Simulation summary

Crystal	Symmetry	Case	Method	Remark	Isotropic ⁹¹Zr hyperfine coupling a [MHz]
monoclinic ZrO2	P21/c	Al on Zr's site next to Cl on O's site, charge -1, spin 1/2, on the O site with 3 Zr at a mean 2.09 Å, about C1 symmetry, nucleus: Zr with 7 O at 2.07 to 2.27 Å, 3.19 Å from the atom with the most spin	DD-PBE0 on HSE06 geometries	hardly checked against measurements for such a metal; much of the isotropic part may be the PAW potential's error; the isotropic part is numerically unsure by about 3 MHz; the orbital term is left out, and may be large; the isotropic part lacks core polarization	33.2
AlN (aluminum nitride)	-	Zr_{Al}–Si_{Al} pair, charge 0, spin 1, about C1 symmetry, nucleus: Zr with 5 N at 2.12 to 2.67 Å, part of the defect and with the most spin	r²SCAN on HSE06 geometries	hardly checked against measurements for such a metal; much of the isotropic part may be the PAW potential's error; the isotropic part is numerically unsure by about 3 MHz; the orbital term is left out, and may be large; the isotropic part lacks core polarization; in a test radical the isotropic part was over 25% off the all-electron value	49.3